Crystal  Symmetry  Case  Theory  Remark  Result  lab value
indium bismuthide (InBi)  P4/mmm  at p = 4 GPa  DFT-r2SCAN  -  relative volume change -7.500 %  -
orthorhombic tridymite (silicon dioxide)  C2221  -  DFT-HSE06  -  electron band mass 0.56 m_0  SiO2 (amorphous): electron mass = 0.5 m_e (film, tunnelling effective mass, thermally grown thin oxide, Fowler-Nordheim tunnelling)
FeBa2H6  Fm-3m  -  DFT-PBEsol  doubtful  mean clamped-ion dielectric constant 4.934; long-wavelength index of refraction (isotropic average) 2.221  -
AlSe  -  sheet, -2% biaxial strain in its plane  DFT-r2SCAN  -  average nearest-neighbor distance 2.427 Å; thickness t measured between outermost atomic centres 4.930 Å; shortest Se nearest-neighbour distance 2.427 Å; largest Se–ligand distance in the first coordination shell 2.427 Å  -